We ran r2SCAN on Au14SnSb (Amm2) and found that its formation energy is 0.03 eV per atom.
We ran r2SCAN on RbLaF4 (P4/mmm) and found that its formation energy is -3.98 eV per atom.
We ran r2SCAN on Ac(NO3)2Br (C2/c) and found that its formation energy is -1.22 eV per atom.
We ran r2SCAN on La3Pt4Al7 (C2/m) and found that its formation energy is -1.01 eV per atom.
When K2TbTmTe4 (P2/m) is calculated with r2SCAN+rVV10, the formation energy is -1.65 eV per atom.
When HoErO2Se (P21/m) is calculated with r2SCAN, the formation energy is -3.48 eV per atom.
We ran r2SCAN+rVV10 on Cs3Tm3PaS8 (R-3m) and found that its formation energy is -2.13 eV per atom.
When Y6Rh2C (P21/c) is calculated with r2SCAN, the formation energy is -0.56 eV per atom.
We ran r2SCAN on AgIn(HPO4)2 (P21/c) and found that its formation energy is -1.83 eV per atom.
We ran r2SCAN on Zn4OF6 (P63mc) and found that its formation energy is -2.32 eV per atom.
When LiY2PtO6 (P21/c) is calculated with r2SCAN, the formation energy is -2.49 eV per atom.
We ran r2SCAN on MgZr2Ni2 (P4/mbm) and found that its formation energy is -0.37 eV per atom.
We ran r2SCAN on Ba2Cu2In (C2/c) and found that its formation energy is -0.17 eV per atom.
When ordered Hf0.75Zr0.25 (P63/mmc) is calculated with r2SCAN, the formation energy is 0.01 eV per atom.
When V2Rh9Al (P4/mmm) is calculated with r2SCAN, the formation energy is -0.46 eV per atom.
When Y4MgZn2Al (R-3m) is calculated with r2SCAN, the formation energy is -0.32 eV per atom.